* Sn2GeC in P-4m2: r²SCAN (remark: doubtful: it includes the strain energy of another functional's geometry) SnC–SnGe mixing energy (F-43m endmembers as reference) 256.7 meV/atom